Si(111):H with one H per top Si, etch step (*Si)2SiI2 + I(g) → (*Si)SiI3 + *Si• (I• breaking the Si-Si back bond; once the site has reacted with 1 HI), 1.15 nm² cell by rev-vdW-DF2//r2SCAN+rVV10 (remark: r2SCAN+rVV10 missed its lab check on barriers; a barrierless path may exist; a lower path may exist; its electronic state is in doubt; semilocal DFT tends to lower or remove radicals' barriers; the path was followed in a higher electronic state; without the halogen atom's spin-orbit coupling) => transition-state energy vs. reactants at infinite separation -0.16 eV
Hf on In's site near the interface of amorphous HfO2 on amorphous In3GaZn2O8, 0.8 Å into the amorphous In3GaZn2O8 from interface 2, at a site bonded to 6 O by TASK (remark: one site in one model; shallow levels aren't counted) => Fermi-level-independent charge state in the band gap of amorphous In3GaZn2O8 1 e
amorphous In-Ga-Zn-O (In:Ga:Zn = 1:2:1), In atom (bonded to 6 O at 2.05 to 2.38 Å), defect-free, quenched sample 8 by r2SCAN with semicore states (remark: such values missed their lab check, which had only other elements; a learned potential made the glass; the sign means little, as η is near 1) => ¹¹⁵In nuclear quadrupole coupling constant (C_Q) 206 MHz
cubic Ta in Im-3m, Sn at a substitutional site by RPBE (remark: the same calculation in PBEsol missed its lab check) => principal value of the isotropic elastic dipole tensor, P (positive = expansive) 3.8 eV
trigonal Ni2Al3 in P-3m1, Mn substituting for Al, the lowest of the inequivalent sites, rich limits set by the pure elements or spontaneous vacancies, ignoring other compounds by optB86b-vdW on r2SCAN geometries (remark: not checked against measurements) => Mn impurity formation energy in the Ni-rich limit, referenced to bulk Mn 0.48 eV, Mn impurity formation energy in the Al-rich limit, referenced to bulk Mn 1.51 eV
surface reaction Si2H6* → SiH3SiH2* + H* over Ir(111) at a Me-amd coverage of 2.5 per nm², 1.61 nm² cell, Me-amd: N,N'-dimethylacetamidinate by harmonic transition-state theory on rev-vdW-DF2 (remark: this method missed its lab check on clean surfaces' barriers; it may split as it lands; the saddle is mainly another motion than the bond's breaking; further bonds break past the saddle) => log10 of the rate constant of the forward reaction in s⁻¹ at 200 °C 8.5, log10 of the rate constant of the forward reaction in s⁻¹ at 300 °C 9.0, log10 of the rate constant of the forward reaction in s⁻¹ at 400 °C 9.3
the aqueous equilibrium [Pb(C2O4)(H2O)3] + C2O4²⁻ ⇌ [Pb(C2O4)2(H2O)]²⁻ + 2 H2O, ligand, in any protonation state: oxalate by r2SCAN-D4/SMD//B3LYP-D4 with 12 explicit outer waters (remark: the same calculation in ωB97M-V/SMD missed its lab check; the method's mean absolute error on like measurements is 2.9 log units) => base-10 logarithm of the binding constant K at 25 °C 1.2
sapphire (Al2O3), Os substituting for Al, charge +1, spin 1, about C1 symmetry, nucleus: O with 3 Al at 1.87 to 2.04 Å and 1 Os at 1.94 Å, 1.94 Å from the atom with the most spin by PBEsol on HSE06 geometries (remark: not fully relaxed; the sign means little, as η is near 1) => oxygen-17 quadrupole coupling constant (QCC) -2.96 MHz
intermediate (IM) on the aqueous-phase pathway for In–N bond breaking by HCl in the In(OH)2(H2O)-NHIn(OH)2(H2O) cluster model of InN, 3 further explicit waters, etchant at 1 mol/L, its parts already together, a path on which the metal first binds the new group; at this point: with the bond whole and a new group other than water on the metal by ωB97M-V/SMD//B3LYP-D4 => In–N(leaving group) Wiberg bond index 0.40
AlH(CH3) on the Al/Ni-terminated (110) surface of NiAl at an initial PF3 coverage of 3.2 nm⁻², 0.94 nm² cell by optB88-vdW//rev-vdW-DF2 (remark: the same calculation in rev-vdW-DF2 missed its lab check on clean surfaces) => formation energy relative to Al(s) and CH4(g) -0.76 eV, change in adsorption energy relative to the clean surface (positive = weaker binding) -0.22 eV
(Li, Hf) co-doped layered hexagonal AlN with 4.17% Li and 8.33% Hf on the cation sites, layers held flat, stress-free, one quasi-random Al42Hf4Li2N48 cell by r2SCAN+rVV10 => ECN of Al 4.6, average first-shell bond length of Al 1.952 Å, ECN of Hf 4.8, average first-shell bond length of Hf 2.072 Å, ECN of Li 4.7, average first-shell bond length of Li 2.076 Å
adsorbed atomic H layer on the Ru(10-10) face, 10.1 H atoms/nm² by RPBE on rescaled rev-vdW-DF2 geometries (remark: the same calculation in rev-vdW-DF2 missed its lab check on pure metals) => mean E_ads(H) per atom, ref. ½ H2(g), exothermic < 0 -0.42 eV
shorted FeCAP made of (001)-oriented Pca21 Hf0.5Zr0.5O2 and Mo(110) electrodes, 8 cation planes thick, ordered alloy, bcc Mo strained to fit the film, abrupt single-domain model, polarization counted from cubic fluorite, with Sr in place of all the outermost cations and 1 O removed for each outermost cation at its top interface, polarized toward the top interface by TASK on r2SCAN+rVV10 geometries (remark: not checked against measurements; the film became distorted at an interface) => shift in the top-electrode electron injection barrier, referenced to the stoichiometric interface 1.05 eV
O diffusion in bulk hcp Ti by r2SCAN meta-GGA (remark: this method missed its lab check) => diffusion barrier of interstitial O 2.26 eV
the reaction 5 Sc(N(CH3)2)3(g) + 9/2 SiCl4(g) → Sc5Si3(s) + 11 CH3NCH2(g) + 3/2 SiCl2(g) + 4 HCN(g) + 4 CH4(g) + 15 HCl(g) by ωB97M(2) with measured sublimation enthalpies and rev-vdW-DF2's formation energy of the solid (remark: the same calculation in ωB97M-V missed its lab check) => reaction enthalpy at 298 K 26.26 eV
HfZrO4 in Pc, W on Hf's site next to Y on Zr's site, polar orthorhombic phase, Hf and Zr in alternate (001) planes, charge -1, spin 1, about C1 symmetry, nucleus: Zr with 7 O at 2.04 to 2.25 Å, 3.44 Å from the atom with the most spin by DD-PBE0 on HSE06 geometries (remark: hardly checked against measurements for such a metal; the isotropic part lacks core polarization) => Zr-91 spin-dipolar hyperfine constant A_dip (A∥ = A_iso + 2A_dip) -0.34 MHz
aqueous [Ag(C2H8N2)(OH)], distorted T-shaped, singlet, ligand bound by 2 amine N; ligand, in any protonation state: ethylenediamine by B3LYP-D4/C-PCM with no outer waters => length of the O–H bond to the most positive H atom 0.968 Å, zero-point energy correction 327.0 kJ/mol, CN(Ag) 3
isolated titanium adatom on the (110) surface of copper subjected to 3% tensile biaxial strain by transition-state theory on RPBE with r2SCAN+rVV10's prefactor (remark: not checked against measurements; the adatom is metastable, as it's lower once it enters or rearranges the surface) => jump rate per path in the next-easiest direction after the easiest at 25 °C 1.3e-10 s⁻¹, jump rate per path in the next-easiest direction after the easiest at 100 °C 4.1e-06 s⁻¹, jump rate per path in the next-easiest direction after the easiest at 250 °C 0.55 s⁻¹, jump rate per path in the next-easiest direction after the easiest at 400 °C 380 s⁻¹
Si2Cl6 on NiSi(111) (Ni/Si termination) precovered by 1-dimethylamino-2-propoxide at 1.9 per nm², 1.54 nm² cell, dmap: 1-dimethylamino-2-propoxide by rev-vdW-DF2 (remark: the layer has a lower arrangement that the search missed) => net charge of the adsorbed species by Bader analysis -0.04 e, ΔΦ (after minus before adsorption) 0.25 eV, ω_max of the adsorbate (harmonic) 587 cm-1
amorphous In-Ga-Zn-O (In:Ga:Zn = 2:3:1), Ga atom (bonded to 4 O; 2.97 Å from the defect) at interstitial H (charge +1; as a hydroxyl; nearest metals Ga at 2.4 Å, In at 2.5 Å, Ga at 2.5 Å, Ga at 2.8 Å and Ga at 3.0 Å) by HSE06 on r2SCAN geometries (remark: such values missed their lab check; a learned potential made the glass; includes a lasting rearrangement of the glass; the sign means little, as η is near 1) => ⁷¹Ga QCC (C_Q) 7.6 MHz
Zr_W substitutional defect in amorphous W36Si14N50, mean over sites by PBEsol on r2SCAN geometries (remark: not checked against measurements; a learned potential made the glass) => substitution energy with bulk Zr and bulk W as reference states -2.23 eV
Sc/W co-substituted ZrO2 (monoclinic, P21/c) with cation fractions of 12.5% and 6.25%, respectively, stress-free, one quasi-random Zr26Sc4W2O64 cell by r2SCAN+rVV10 (remark: not checked against measurements) => calculated energy gap (counting any defect levels) 2.84 eV
hydroxylated hexagonal La2O3(0001), with 10.0 OH per nm², band of the O-H stretch of hydrogen-bonded OH bonded to three La (one mode per cell) at the reacting site after the step O-H* + MoO2Cl2 → O-MoO2Cl* + HCl, 1.2 nm² cell by r2SCAN+rVV10 (remark: not checked against measurements; one of several forms of this termination; the product may have lower forms) => infrared intensity per cell for polarization perpendicular to the surface 17 km/mol
β-Si3N4(10-10) with NH2 and NH coverages of 4.5 and 4.5 nm⁻², loss peak (mostly the symmetric N-H stretch of hydrogen-bonded NH2 bonded to Si) in the infrared difference spectrum (after less before, reacting groups only, field normal to the surface, 20 cm-1 line width) of the step N-H* + SiMe3(NMe2) → N-SiMe3* + HNMe2, 1.3 nm² cell by r2SCAN+rVV10 (remark: such values missed their lab check in r2SCAN+rVV10; the product may have lower forms) => harmonic frequency 3420 cm-1
wurtzite GaN in P63mc, Mn on Ga's site next to interstitial F, charge -1, spin 2, about Cs symmetry, nucleus: Ga with 4 N at 1.96 to 2.01 Å and 1 F at 2.04 Å, 3.15 Å from the atom with the most spin, mean of 2 alike by DD-PBE0 on HSE06 geometries => ⁶⁹Ga quadrupole coupling constant 6.70 MHz, integrated spin magnetization in the atom's Voronoi volume 0.004 electrons
gas-phase silyl group transfer between YCl3 and SiH2Cl2 producing Y(SiHCl2)Cl2 and HCl by collision-limit rate theory on ωB97M-V//ωB97X-D3(BJ) (remark: not checked against measurements; no saddle was found, and the real rate may be far lower; a species has a lower isomer; an atom bridges the metal and another atom in the product) => log10 of an upper limit on the reaction probability per collision at 100 °C in the high-pressure limit -21.8, log10 of an upper limit on the reaction probability per collision at 200 °C in the high-pressure limit -17.3, log10 of an upper limit on the reaction probability per collision at 300 °C in the high-pressure limit -14.3, log10 of an upper limit on the reaction probability per collision at 400 °C in the high-pressure limit -12.2
α-cristobalite SiO2(101) slab bearing 4.9 single silanols (≡Si-OH) per square nanometer of surface, band of the skeletal bend at C bonded to O and Ru (mixed with the skeletal bend at Ru bonded to seven C and O; the 3rd highest in wavenumber of 3 such; one mode per cell) at the reacting site after the step O-H* + RuCpEt(CO)2 → O-Ru(C5H5)(CO)2* + C2H6, 1.6 nm² cell by rev-vdW-DF2 (remark: not checked against measurements; the product may have lower forms) => infrared intensity per cell for polarization perpendicular to the surface 4.9 km/mol
amorphous In-Ga-O with In:Ga = 1:5, O atom (neighbours Ga at 1.81 Å (which has 4 O), Ga at 1.91 Å (4 O), Ga at 2.01 Å (6 O); 3.63 Å from the defect) at an O vacancy (charge 0; the missing O was bonded to 3 Ga; nearest metals Ga at 1.4 Å, Ga at 1.8 Å, Ga at 2.2 Å, Ga at 3.4 Å and Ga at 3.4 Å) by LAK with a full core hole on r2SCAN geometries (remark: such values missed their lab check; a learned potential made the glass) => shift in the O K-edge absorption threshold with respect to the same atom without the defect -0.24 eV, O K-edge absorption centroid shift relative to the same atom without the defect -0.12 eV
the reaction HfCp2Cl* → HfCp2* + Cl* on Hf/N-terminated HfN(100) by RPBE//rev-vdW-DF2 (remark: this method puts whole depositions too far uphill) => ΔEr (each adsorbed species calculated separately) -0.35 eV
isolated AlN(10-10) slab of 6 cation planes built from the P6_3mc wurtzite phase, 3×2 cell, bare, doped with 1 Lu for Al per 92 Å² cell, dopants in the second cation layer by one-shot HSE06 on r2SCAN+rVV10 orbitals and geometries (remark: the same calculation in r2SCAN+rVV10 missed its lab check) => Lu dopant segregation energy referenced to the mid-film position, negative for favorable segregation -0.244 eV per Lu
clean (001)-oriented C54 TiSi2 surface, surface Ti atom (bonded to 8 Si, and to O and C of the adsorbate; level with the adsorbate-free surface's top heavy atom) beside intact adsorbed Mo(CO)6, coverage 0.64 per nm² by r2SCAN+rVV10 (remark: the thin slab distorts; the surface is metastable, as it has a lower form; at best metastable, as a reacted form is lower) => smallest bonded Ti–Si distance 2.61 Å, longest Ti–Si bond length 2.92 Å, Ti–O bond length to the adsorbate 2.18 Å, Ti–C bond length to the adsorbate 2.38 Å
Si0.5Ge0.5(100)-(2×1), with one H on each dimer atom, after adsorbing 13.1 O per nm², removal of one surface atom as GeO(g), 1.23 nm² cell by rev-vdW-DF2//r2SCAN+rVV10 (remark: not checked against measurements; a rebuilt layer, which a real surface needn't reach; an upper bound; one random arrangement of the alloy) => energy of removal at the most favourable site found, using surface ligands where any are needed 3.02 eV